{"compound": "zircon-type ZrSiO₄", "system": "P_Si-N_O pair, charge +1, spin 1/2, about Cs symmetry, nucleus: Si with 4 O at 1.62 to 1.63 Å, 3.55 Å from the atom with the most spin, mean of 2 alike", "method": "DFT-HSE06", "remark": "the isotropic part lacks core polarization", "²⁹Si principal hyperfine coupling constant (smallest in magnitude) [MHz]": 0.17, "²⁹Si principal hyperfine coupling constant (intermediate in magnitude) [MHz]": 1.15, "²⁹Si HF tensor principal value A_ii (largest in magnitude) [MHz]": 1.20}
{"compound": "Si (silicon)", "system": "S_Si-Bi_Si pair, charge 0, spin 1/2, about Cs symmetry, nucleus: Si with 4 Si at 2.34 to 2.36 Å, 5.82 Å from the atom with the most spin, mean of 2 alike", "method": "DFT-HSE06", "remark": "probably depends on the cell's size; the isotropic part lacks core polarization", "²⁹Si principal hyperfine coupling constant (smallest in magnitude) [MHz]": -18.4, "²⁹Si principal hyperfine coupling constant (intermediate in magnitude) [MHz]": -18.5, "²⁹Si HF tensor principal value A_ii (largest in magnitude) [MHz]": -19.7}
{"compound": "quartz (silicon dioxide)", "space_group": "P3₂21, #154", "system": "Mg_Si-Mg_Si pair, charge -1, spin 1/2, about C1 symmetry, nucleus: Si with 4 O at 1.60 to 1.61 Å, 6.6 Å from the atom with the most spin", "method": "DFT-HSE06", "remark": "the isotropic part lacks core polarization", "²⁹Si principal hyperfine coupling constant (smallest in magnitude) [MHz]": -0.38, "²⁹Si principal hyperfine coupling constant (intermediate in magnitude) [MHz]": -0.43, "²⁹Si HF tensor principal value A_ii (largest in magnitude) [MHz]": -0.66}
{"compound": "4H-silicon carbide", "system": "Si_C-Sc_Si pair, 4H polytype, charge 0, spin 1/2, on the quasi-cubic site of C and the quasi-cubic site of Si, about C3v symmetry, nucleus: Si with 4 C at 1.90 Å, 3.22 Å from the atom with the most spin", "method": "DFT-HSE06", "remark": "the isotropic part lacks core polarization", "²⁹Si principal hyperfine coupling constant (smallest in magnitude) [MHz]": -25.6, "²⁹Si principal hyperfine coupling constant (intermediate in magnitude) [MHz]": -25.6, "²⁹Si HF tensor principal value A_ii (largest in magnitude) [MHz]": -26.7}
{"compound": "beta-silicon nitride", "space_group": "P6₃/m, #176", "system": "Mg_Si-B_Si pair, charge 0, spin 1/2, about C1 symmetry, nucleus: Si with 4 N at 1.70 to 1.92 Å, 2.72 Å from the atom with the most spin", "method": "DFT-HSE06", "remark": "the isotropic part lacks core polarization", "²⁹Si principal hyperfine coupling constant (smallest in magnitude) [MHz]": -38.0, "²⁹Si principal hyperfine coupling constant (intermediate in magnitude) [MHz]": -38.5, "²⁹Si HF tensor principal value A_ii (largest in magnitude) [MHz]": -51.2}